DFT results

α-cristobalite SiO2(101) with a single-silanol density of 4.9 nm⁻², band of the bend of OH bonded to Ru and Si (one mode per cell) at the reacting site before the step O-Ru(C5H5)* + HCOOH → O-Ru(O2CH)* + CpH (earlier: RuCp2 binds at O-H and loses Cp as CpH), 1.6 nm² cell by r2SCAN+rVV10 -> proportion of the band due to the named motion 70 %
pristine Ru(0001) slab, band of the bend of CH bonded to two C and O (2 modes per cell) at the reacting site after the step AlMe2(OiPr) → AlMe(OiPr)* + Me*, 1.0 nm² cell by r2SCAN+rVV10 (remark: the product may have lower forms) -> proportion of the band due to the named motion 73 %
bare m-HfO2(-111), band of the Hf-F stretch of F bonded to Hf and Mo (mixed with the Hf-F stretch of F bonded to two Hf; the 3rd highest in wavenumber of 3 such; one mode per cell) at the reacting site after the step MoF6 → MoF5* + F*, 1.3 nm² cell by r2SCAN+rVV10 (remark: other bonds also changed, which the equation doesn't show; the product may have lower forms; less sure, as it couples to atoms that were held) -> proportion of the band due to the named motion 54 %
β-Si3N4(0001) functionalized with NH2 at 6.0/nm² and NH at 6.0/nm², band of the twist of NH2 bonded to Hf and Si (mixed with the wag of NH2 bonded to Hf and Si; the higher in wavenumber of 2 such; one mode per cell) at the reacting site before the step N-H* + N-Hf(NH2)3* → (N)2Hf(NH2)2* + NH3 (earlier: HfCl4 binds at N-H and loses Cl as HCl, then NH3 replaces the grafted group's Cl with NH2, releasing HCl (three times)), 1.5 nm² cell by r2SCAN+rVV10 -> proportion of the band due to the named motion 46 %
amorphous InGaZnO4 surface with 6.9 OH groups per nm², band of the bend of OH bonded to Ga and In (mixed with the antisymmetric deformation of SiH3 bonded to O; umbrella of SiH3 bonded to O; the higher in wavenumber of 2 such; one mode per cell) at the reacting site after the step O-H* + SiH3(NiPr2) → O-SiH3* + HNiPr2, 1.2 nm² cell by r2SCAN+rVV10 (remark: one small patch, and a learned potential made the glass; the product may have lower forms) -> proportion of the band due to the named motion 54 %
Mo(110) covered by half a monolayer of O in 3-fold hollow sites with (2×1) periodicity, band of the bend of NH bonded to two Mo and N (the lower in wavenumber of 2 such; one mode per cell) at the reacting site after the step N2H4 → NHNH2* + H* (N2H4 dissociates at a bond to H), 1.1 nm² cell by r2SCAN+rVV10 (remark: the product may have lower forms) -> proportion of the band due to the named motion 72 %
bare buckled-dimer Si(100)-p(2×2) surface, band of the bend of CH bonded to two C and Hf (mixed with the C-C stretch of CH bonded to two C and Hf; antisymmetric deformation of CH3 bonded to N; the highest in wavenumber of 6 such; 2 modes per cell) at the reacting site after the step HfCp(NMe2)3 → Hf(C5H5)(NMe2)2* + NMe2*, 1.2 nm² cell by r2SCAN+rVV10 (remark: the product may have lower forms) -> proportion of the band due to the named motion 53 %
bare Ir(111), band of the wag of SiH2 bonded to three Ir (mixed with the in-plane vibration of H bonded to three Ir; one mode per cell) at the reacting site before the step SiH3* → SiH2* + H* (earlier: SiH4 dissociates at its bond to H), 1.0 nm² cell by r2SCAN+rVV10 (remark: one H had left the Si atom beforehand, which the equation doesn't show) -> proportion of the band due to the named motion 76 %
Si0.5Ge0.5(100) decorated with OH on each dimer's Si atom and H on its Ge atom, zigzag along the row, band of the bend of OH bonded to Si (mixed with the Si-O stretch of OH bonded to Si; motion of the slab's own bonds; one mode per cell) at the reacting site before the step O-H* + MoO2Cl2 → O-MoO2Cl* + HCl, 1.2 nm² cell by r2SCAN+rVV10 (remark: one random arrangement of the alloy) -> proportion of the band due to the named motion 42 %
hydroxylated α-Al2O3(0001), with 15.3 bridging OH per nm², band of the bend of CH bonded to two C (mixed with the skeletal bend at CH bonded to two C and Hf; the 4th highest in wavenumber of 7 such; one mode per cell) at the reacting site after the step O-H* + Hf(MeCp)2Me(OMe) → O-Hf(MeCp)2(OMe)* + CH4, 1.4 nm² cell by r2SCAN+rVV10 (remark: the product may have lower forms) -> proportion of the band due to the named motion 20 %
pristine W(110) slab, band of the in-plane vibration of H bonded to three W (mixed with the up-and-down vibration of H bonded to three W; the higher in wavenumber of 2 such; one mode per cell) at the reacting site after the step aniline → NHPh* + H* (aniline dissociates at a bond to H), 1.1 nm² cell by r2SCAN+rVV10 (remark: the product may have lower forms) -> proportion of the band due to the named motion 63 %
(10-10) face of AlN whose topmost Al atoms each carry one NH2 and whose topmost N atoms each carry one H, band of the antisymmetric Al-N stretch of NH bonded to three Al (one mode per cell) at the reacting site before the step N-H* + MoO2Cl2 → N-MoO2Cl* + HCl, 0.9 nm² cell by r2SCAN+rVV10 (remark: less sure, as it couples to atoms that were held) -> proportion of the band due to the named motion 77 %